DFT results

monoclinic SrYCuS3 in #11, (010) facet, 5.8-Å-thick slab by HISS => VBM depth below vacuum 5.44 eV
hexagonal Hf6GeAs2 in #189 by r2SCAN => theoretical E_gap 0.00 eV
åkermanite-type Ba2CoGe2O7, neutral interstitial H, 24-atom supercell, referenced to the pure elements by HSE06 (remark: doubtful: it includes the strain energy of another functional's geometry) => formation enthalpy 2.02 eV
InGa2As3 in Pmm2, neutral Ga-on-In antisite, 24-atom cell by r2SCAN => theoretical largest energy gap near the Fermi level 0.407 eV, theoretical highest occupied to lowest unoccupied eigenvalue gap 0.407 eV
cubic TiMo2Al in #216, Ga-for-Al substitution, substitution level 1/16 by PBEsol => near-Fermi-level density of states (DOS, window half-width ≈ 0.4 eV) 0.896 states/eV per atom
Sr2InSbO6 in C2/m, N substituting for O (3-fold site), 1 in 18 by r2SCAN+D4 (remark: doubtful: it includes the strain energy of another functional's geometry) => substitutional energy 5.13 eV
hexagonal Hf3SnN2 in #194, neutral vacant Sn site, simulation box of 36 atoms by r2SCAN => near-Fermi-level density of states (DOS, window half-width ≈ 0.4 eV) 0.339 states/eV per atom
orthorhombic MoPt2 in #71, (100) facet, 6.9-Å-thick slab by r2SCAN => near-Fermi-level density of states (DOS, window half-width ≈ 0.2 eV) 0.968 states/eV per atom
orthorhombic HfTi2GeO8 in #71 by r2SCAN+D3(BJ)-ATM => E_form -3.03 eV per atom
trigonal NbTi2Si2C5 in #156, neutral vacant C site (next to 3 Nb and 1 Si), 30-atom supercell, referenced to the pure elements by PBEsol => formation enthalpy 0.55 eV
Ru2PtAl3, (101) film, about 11 Å thick ({310} on the underlying cubic axes), with Ge for the outermost Al by r2SCAN => near-Fermi-level density of states (DOS, window half-width ≈ 0.2 eV) 0.520 states/eV per atom
tetragonal Cs2RuCl2Br4 in #139 by MS1 => theoretical largest energy gap near the Fermi level 1.000 eV, theoretical highest occupied to lowest unoccupied eigenvalue gap 0.486 eV